Calculated properties

| Formula | Space group | Theory | Remark | Result |
|---|---|---|---|---|
| GeInP | #186 | BEEF-vdW | doubtful: it relaxed to a cell whose proportions differ from the given one's by over 8% | near-Fermi-level density of states (DOS, window half-width ≈ 0.2 eV) 0.432 states/eV per atom |
| Ag<sub>2</sub>TiV<sub>3</sub>Zr<sub>6</sub> | #107 | r²SCAN | doubtful | near-Fermi-level density of states (DOS, window half-width ≈ 0.4 eV) 0.848 states/eV per atom; spin polarization near the Fermi level -18.92 %; maximum spin magnetic moment on a single atom 2.525 Bohr magnetons |